Simulation summary

sapphire (Al2O3), La-H pair (La_Al–H_i), in the q = +1 charge state
functional: r2SCAN
remark: such values missed their lab check
average initial-state O 1s core-level shift (CLS, binding-energy scale) from pristine bulk for 2 atoms in the shell 2.8 Å from the defect center, higher in value of the shell's 2 environments: 0.59 eV
O 1s binding energy shift relative to defect-free bulk in the initial-state approximation (single atom 3.3 Å from the defect centre): 0.43 eV
initial-state O 1s core-level binding-energy shift relative to the perfect crystal (single atom 3.5 Å from the defect center, lower value of the 2 inequivalent sites at that distance): -0.03 eV
initial-state ΔEB(O 1s) w.r.t. perfect crystal (one atom at r = 3.5 Å from defect center, higher-valued of 2 site types at this r): 0.44 eV
O 1s binding energy shift relative to defect-free bulk in the initial-state approximation (single atom 3.8 Å from the defect centre): 0.66 eV
O 1s binding energy shift relative to defect-free bulk in the initial-state approximation (single atom 4.2 Å from the defect centre): 0.59 eV

monoclinic HfO2, Ca-N pair (CaHf–NO), +3 charge state, on the oxygen site with 3 hafnium neighbors between 2.04 and 2.14 Å
functional: r2SCAN
remark: such values missed their lab check
O 1s binding energy shift relative to defect-free bulk in the initial-state approximation (single atom 1.3 Å from the defect centre): 3.09 eV
O 1s binding energy shift relative to defect-free bulk in the initial-state approximation (single atom 2.0 Å from the defect centre): 3.04 eV
O 1s binding energy shift relative to defect-free bulk in the initial-state approximation (single atom 2.5 Å from the defect centre): 0.11 eV
O 1s binding energy shift relative to defect-free bulk in the initial-state approximation (single atom 2.7 Å from the defect centre): 0.34 eV
initial-state O 1s core-level binding-energy shift relative to the perfect crystal (single atom 2.8 Å from the defect center, lower value of the 2 inequivalent sites at that distance): 0.53 eV
initial-state ΔEB(O 1s) w.r.t. perfect crystal (one atom at r = 2.8 Å from defect center, higher-valued of 2 site types at this r): 0.68 eV

monoclinic ZrO2, Ti-O pair (Ti_Zr–O_i), in the q = -2 charge state
functional: r2SCAN
remark: such values missed their lab check
O 1s binding energy shift relative to defect-free bulk in the initial-state approximation (single atom 4.4 Å from the defect centre): -0.47 eV

cubic Y2O3 (Ia-3, No. 206), F-Zr pair (FO–ZrY), 0 charge state, on the yttrium site with 6 oxygen neighbors between 2.25 and 2.33 Å
functional: r2SCAN
remark: such values missed their lab check
O 1s binding energy shift relative to defect-free bulk in the initial-state approximation (single atom 2.1 Å from the defect centre): 0.34 eV
O 1s binding energy shift relative to defect-free bulk in the initial-state approximation (single atom 2.3 Å from the defect centre): 0.10 eV
O 1s binding energy shift relative to defect-free bulk in the initial-state approximation (single atom 2.5 Å from the defect centre): 0.33 eV
O 1s binding energy shift relative to defect-free bulk in the initial-state approximation (single atom 2.7 Å from the defect centre): 0.36 eV
O 1s binding energy shift relative to defect-free bulk in the initial-state approximation (single atom 3.2 Å from the defect centre): 0.15 eV
O 1s binding energy shift relative to defect-free bulk in the initial-state approximation (single atom 3.4 Å from the defect centre): 0.13 eV

monoclinic Ga2O3, Zn-Ga pair (Zn_Ga–Ga_i), +2 charge state, on the gallium site with 4 oxygen neighbors between 1.84 and 1.87 Å
functional: r2SCAN
remark: such values missed their lab check
O 1s binding energy shift relative to defect-free bulk in the initial-state approximation (single atom 1.5 Å from the defect centre): 1.93 eV
initial-state O 1s core-level binding-energy shift relative to the perfect crystal, averaged over 2 atoms 2.1 Å from the defect center: 0.69 eV
O 1s binding energy shift relative to defect-free bulk in the initial-state approximation (single atom 2.2 Å from the defect centre): 0.23 eV
initial-state O 1s core-level binding-energy shift relative to the perfect crystal, averaged over 2 atoms 3.1 Å from the defect center: 1.08 eV
O 1s binding energy shift relative to defect-free bulk in the initial-state approximation (single atom 3.2 Å from the defect centre): 1.50 eV
initial-state O 1s core-level binding-energy shift relative to the perfect crystal, averaged over 2 atoms 3.3 Å from the defect center: 0.93 eV

rhombohedral LaAlO3 (R-3c), Hf on Al's site next to a vacancy of La, charge -2
functional: r2SCAN
remark: such values missed their lab check
initial-state O 1s core-level binding-energy shift relative to the perfect crystal, averaged over 2 atoms 3.3 Å from the defect center (3rd highest value among 3 site types at that distance): -0.45 eV
initial-state O 1s core-level binding energy shift relative to the pristine crystal for an atom 3.3 Å from the defect center (2nd highest value among 3 inequivalent site types at that distance): -0.33 eV
initial-state O 1s core-level binding-energy shift relative to the perfect crystal (single atom 3.3 Å from the defect center, highest value among 3 inequivalent sites at that distance): 0.04 eV
O 1s binding energy shift relative to defect-free bulk in the initial-state approximation (single atom 3.4 Å from the defect centre): 0.02 eV
O 1s binding energy shift relative to defect-free bulk in the initial-state approximation (single atom 4.1 Å from the defect centre): -0.56 eV
O 1s binding energy shift relative to defect-free bulk in the initial-state approximation (single atom 4.2 Å from the defect centre): -0.40 eV